First-principles data

We ran r²SCAN-L on cubic TiCr2 intermetallic (Fd-3m, cubic) (4 GPa) and found that its DOS within ~0.2 eV of EF is 0.541 states/eV per atom. We ran DFT-LDA on tetragonal NbRu2Ni intermetallic (P4/mmm, tetragonal) (under biaxial strain of -3.6% in the (100) plane, other dimensions fixed) and found that its DOS within ~0.2 eV of EF is 0.785 states/eV per atom and its mean Fermi velocity ⟨vF⟩ is 4.526 10⁵ m/s.